First-principles data

Compound	Symmetry	Functional	Volume [Å³/atom]
KBiHfS4	Pmma	r2SCAN+rVV10	28.4
double perovskite Sr2FeIrO6	C2/m	DFT-r2SCAN	12.2
Li3LuO3	R-3	HSEsol	10.2
La4Ni4O11	C2/c	r2SCAN+U	12.0